Simulation summary

Compound; Symmetry; Case; Method; Remark; Result
CH3N(C)CH2CNCH2(ads) → CH3N(C)CH2CNCH(ads) + H(ads) on the Co(0001) surface; -; -; harmonic transition-state theory on optB88-vdW//rev-vdW-DF2; the same calculation in rev-vdW-DF2 missed its lab check on barriers; "log10 of the forward rate coefficient in s⁻¹ at 200 °C 7.8; log10 of the forward rate coefficient in s⁻¹ at 300 °C 8.8; log10 of the forward rate coefficient in s⁻¹ at 400 °C 9.5; log10 of the reverse rate constant in s⁻¹ at 300 °C, per site at unit coverages 8.1"
one Cu atom on a substrate-free 1H-WSe2 single layer with an isolated Se vacancy in the upper atomic plane of Se; -; at the top of the penetration barrier; r2SCAN+rVV10; the path crosses beside the opening; "z (mid-plane of the sheet = 0) -0.01 angstrom; Bader effective charge of Cu, positive for electron loss 0.10 e; local magnetic moment on the Cu atom from Hirshfeld partitioning 0.03 μ_B; total magnetisation 1 μ_B; shortest Cu-W distance 2.31 angstrom; shortest Cu-Se distance 2.46 angstrom"
the reaction Al(CH3CH(CH2)CH3)2(Me-amd)* → Al(CH3CH(CH2)CH3)(Me-amd)* + CH3CH(CH2)CH3* on Al/Co-terminated CoAl(110); -; Me-amd: N,N'-dimethylacetamidinate; r2SCAN+rVV10//rev-vdW-DF2; "this method puts whole depositions too far uphill; the program warned about an electronic state; the slab's lower magnetic state isn't used"; ΔE_rxn (species adsorbed separately) -0.64 eV
Si (silicon); -; (F(i) + Zn(Si)) complex, charge +1, C1 symmetry, atom: the defect's F, with 1 Si and 1 Zn as neighbours; r2SCAN; -; bond angle θ(Si-F-Zn) 164 degrees
bare Si0.5Ge0.5(100), with buckled dimers (p(2×2)); -; SiH2Cl2 adsorbed, 1.22 nm² cell; rev-vdW-DF2//r2SCAN+rVV10; "not checked against measurements; a lower, reacted state exists; one random arrangement of the alloy"; adsorption energy for molecular (undissociated) adsorption, negative if favorable -0.42 eV
phosphosilicate glass with one P to eight Si (modelled as Si32P4O74); -; reaction Si-O + HBr → Si-Br + H-O of one molecule with one Si-O bond, at one 1.63 Å bond picked for a low product, with the attacked Si bonded to 4 O, and the leaving O to 2 Si at an angle of 137° to the bond, with the molecule beside it, before it reacts; r2SCAN+rVV10; the glass is a bond-switching model; "QTAIM charge of the attacked Si center 3.26 e; Bader charge q(O) of the leaving atom -1.63 e; AIM charge on the bromine atom from the reactant molecule -0.12 e; Bader charge on the transferred H atom 0.15 e"
aqueous cleavage of the Ge-Si bond of Ge(OSiH3)3-SiH3 (a cluster model of SiGe under its native oxide) by HF; -; 3 extra explicit H2O, [etchant] = 1 M, direct route, no adduct; ωB97M-V/C-PCM//B3LYP-D4; "this method missed its lab check; ωB97M-V's barriers for Ge and SiGe are far above those from measured etch rates"; "activation free energy at 25 °C (largest rise from the reactants or any earlier minimum) 200.2 kJ/mol; log₁₀(k_TST/s⁻¹) per bond (25 °C, [etchant] = 1 M) -22.3"
monoclinic polymorph of HfO2 (space group P21/c); -; epitaxial constraint: polar phase (101), biaxial strain -2%, orientation chosen by lowest energy for this phase; r2SCAN+rVV10; the monoclinic phase is strongly distorted; "Q_Bader(Hf), mean 2.73 e; Q_Bader(O), mean -1.36 e"
amorphous multicomponent oxide with In, Ga and Zn cations in a mole ratio of 1:3:2; -; "O atom (bonded to 1 In, 1 Ga and 1 Zn; 2.38 Å from the defect) at an O vacancy holding one H (charge -1; as H on metal; the missing O was bonded to 1 In, 1 Ga and 2 Zn; nearest metals Zn at 1.4 Å, Ga at 1.6 Å, Zn at 2.3 Å, In at 2.4 Å and Ga at 3.4 Å)"; r2SCAN; "such values missed their lab check; a learned potential made the glass; it may ionize in a larger cell; metals trap two of the electrons, and in HSE06 such forms are almost never as stable as charge +1"; "¹⁷O quadrupole coupling C_Q (eQV_zz/h) 5.77 MHz; η_Q 0.49"
otherwise H-covered 4H-SiC(11-20); -; "reaction C2H5* → H* + C2H4(g) (β-hydride elimination; the group's β H atom goes to the Si atom that bore the alkyl) at two bonded surface atoms (Si-C2H5 and C-H), 1.07 nm² cell"; HSE06-D3(BJ)//r2SCAN+rVV10 with a CCSD(T) cluster correction; not checked against measurements; "barrier height 4.87 eV; reverse activation energy from the adsorbed products 3.64 eV"
polar orthorhombic (Pca21) Hf0.5Zr0.5O2 with Sc on 6.25% of the cation sites and compensating vacancies on 1.56% of the O sites; -; (001) film, +1% biaxial strain, one Hf15Zr15Sc2O63 SQS, lowest-barrier unconstrained switching path found, 32 f.u.; LDA; "not checked against measurements; the path passes a structure below both polar states"; ΔE_sw (switching barrier) 30.7 meV per formula unit
W at the coincidence-site interface formed by Mo(110) and 3C-SiC(111) with Si termination; -; one solute per 0.84 nm² of interface, lattice-matched at 6:5 surface cells with a 19.5° twist, mismatch strain of 2.3% and 0.2% taken up by SiC; RPBE; "the same calculation in r2SCAN missed its lab check; an idealized interface, with no sites tried inside the SiC; includes a transfer of charge that parted faces wouldn't have"; free-surface minus interface segregation energy per solute atom (Rice-Wang, negative = embrittling), with the solute on the SiC fracture surface 2.10 eV
isolated slab with 5 metal-atom layers built from bulk ferroelectric Pca21 Hf0.5Zr0.5O2 in the (111) orientation; -; polar axis c, Hf and Zr in alternate planes, in-plane lattice relaxed, with areas as cut, with 1 × (OH⁻ added on the positive face and H⁺ added on the negative face) per 45 Å² cell; LDA on r2SCAN+rVV10 geometries; "not checked against measurements; sensitive to the arrangement of H"; difference in vacuum energy level, positively poled face minus negatively poled face 0.10 eV
GaAs (gallium arsenide); F-43m, no. 216; 1/2[1-10](111) slip, shuffle set, n = 10×10²⁰ cm⁻³; LDA on r2SCAN geometries; not checked against measurements; γ_usf, relaxed parallel as well as perpendicular to the slip plane 766 mJ/m²
La- and Ta-codoped o-ZrO2 (Pca2₁), La at 6.25% and Ta at 6.25% of the cation sublattice; -; fully relaxed (zero stress), one Zr28La2Ta2O64 SQS realization, single ferroelectric domain, Voigt axes 1 ∥ long lattice vector and 3 ∥ P counted from fluorite; PBEsol; not checked against measurements; "piezoelectric charge coefficient (d33) -3.3 pm/V; piezoelectric charge coefficient (d31) -3.2 pm/V; piezoelectric charge coefficient (d32) -2.3 pm/V; piezoelectric charge coefficient (d15) -3.4 pm/V; piezoelectric charge coefficient (d24) 10.7 pm/V; film piezoelectric modulus d33,f under substrate clamping, along c -5.19 pm/V"
amorphous multicomponent oxide with In, Ga and Zn cations in a mole ratio of 2:1:2; -; O atom (bonded to 2 In and 2 Ga at 1.88 to 2.56 Å), quenched sample no. 1, free of defects; LAK on r2SCAN geometries; "such values missed their lab check; a learned potential made the glass"; ¹⁷O quadrupole coupling C_Q (eQV_zz/h) 3.87 MHz
solid Ni(C4H11NO)(acac)2 (C4H11NO has SMILES CN(C)CCO); -; molecular crystal, sp. gr. P-1, Z(primitive) = 2; rev-vdW-DF2; -; "⟨Ni–O⟩ 2.039 angstrom; ⟨Ni–N⟩ 2.182 angstrom; shortest intermolecular O···H distance 1.67 angstrom; shortest intermolecular C···H distance 2.57 angstrom; closest approach of oxygen atoms in different molecules 2.64 angstrom; shortest intermolecular Ni···O distance 3.99 angstrom"
bulk crystalline ZnF2; P42/mnm; etch reaction ZnF2(s) + 2 NH3(g) → ZnF2(NH3)2(g); ωB97M-V//r2SCAN+rVV10; only r2SCAN+rVV10 has a lab check's verdict; ΔE_rxn per atom removed (overall reaction) 0.99 eV
cristobalite-like germanium diselenide; I-42d, no. 122; Mo(Ge) center; r2SCAN+rVV10 with HSE06 band edges; such peaks were too low in GaN; luminescence band maximum for radiative capture of an electron by the defect with charge +1 1.23 eV
chlorinated α-Al2O3(0001), with 5.1 terminal Cl and 5.1 bridging OH per nm²; -; "band of the bend of OH bonded to three Al (the lower in wavenumber of 2 such; 7 modes per cell), 1.4 nm² supercell"; r2SCAN+rVV10; "such values missed their lab check in r2SCAN+rVV10; less sure, as it couples to atoms that were held"; "minimum harmonic wavenumber among the band's modes 687 1/cm; highest harmonic frequency in the band 725 1/cm"
one Cr atom on a substrate-free 1H-MoSe2 single layer with an isolated Se vacancy in the upper atomic plane of Se; -; -; RPBE on r2SCAN+rVV10 geometries; "not checked against measurements; assumes that the spin changes freely"; "energy barrier for penetration through the sheet from above, measured from the landing site 2.73 eV; ΔE‡ for upward passage through the sheet, relative to the landing site on the lower face 1.29 eV"
InGaZnO4 (IGZO); P2/m, no. 10; Hg(Ga) center, no cation disorder, lowest-energy defect geometry at each charge; HSE06; not checked against measurements; "ΔE_f (q = +1, E_F = E_VBM) at a hydrostatic volume change ΔV/V_0 = -1.5% 185 meV; ΔE_f (q = +1, E_F = E_VBM) at a hydrostatic volume change ΔV/V_0 = +1.5% -180 meV; ΔE_form (-2% biaxial strain, (001) plane, q = +1, E_F at VBM) 261 meV; ΔE_form (+2% biaxial strain, (001) plane, q = +1, E_F at VBM) -197 meV; ΔE^f (q = +1, E_F = E_v, σ ∥ [100], ε = -1%) 45 meV; ΔE^f (q = +1, E_F = E_v, σ ∥ [100], ε = +1%) -48 meV"
α-cristobalite SiO2(101) surface with a coverage of 4.9 F/nm²; -; "etch step (*O)2SiF2 + HCl(g) → (*O)SiClF2 + *OH (HCl breaking the Si-O back bond; once the site has reacted with 1 HF), 1.63 nm² supercell"; transition-state theory on HSE06-D3(BJ)//r2SCAN+rVV10; r2SCAN+rVV10 missed its lab check on barriers; "log₁₀[r(1 Torr, 25 °C)/s⁻¹] for reaction from the gas phase (r per free site) -19.1; log₁₀[r(1 Torr, 250 °C)/s⁻¹] for reaction from the gas phase (r per free site) -9.9; log₁₀[r(1 Torr, 600 °C)/s⁻¹] for reaction from the gas phase (r per free site) -5.0; base-10 logarithm of the first-order rate constant in s⁻¹ for reaction of the adsorbed reactant at 25 °C -13.4; base-10 logarithm of the first-order rate constant in s⁻¹ for reaction of the adsorbed reactant at 250 °C -3.2"
Pd5AgP (palladium silver phosphide); P4/mmm, no. 123; grain-boundary-free, perfectly rough surfaces (p = 0), orientationally averaged; r2SCAN + a Boltzmann size-effect model; "not checked against measurements; its bulk resistivity comes from a calculation that missed its lab check"; "resistivity of a 5 nm wide square wire at 295 K 35.6 uOhm cm; resistivity of a 10 nm wide square wire at 295 K 22.5 uOhm cm; resistivity of a 20 nm wide square wire at 295 K 15.8 uOhm cm; resistivity of a 50 nm wide square wire at 295 K 11.8 uOhm cm"